r2SCAN with independent particles and HSE06's gap, at 589 nm gives orthorhombic ZnGeN2 (Pna21) an optical birefringence at λ = 589 nm (provided ħω is below the direct bandgap) of 0.023 and an index of refraction at λ = 589 nm (if hν is below the direct bandgap) of 2.31.